HSE06 predicts that a C vacancy near the interface of SiO2 on 4H-SiC(11-20) (0.8 Å into the 4H-SiC from interface 2, at a site bonded to 1 O + 3 Si) (remark: one site in one model; a metastable level; the defect moves or rebonds away from this site; this method missed its lab check) has a defect level (+2/+1) above E_V of 4H-SiC of 2.37 eV, an E_C − E(+2/+1) for 4H-SiC of 0.76 eV, a (+2/+1) charge transition level above the a-SiO2 VBM of 4.48 eV and an E_c − E(+2/+1), amorphous SiO2 of 2.99 eV.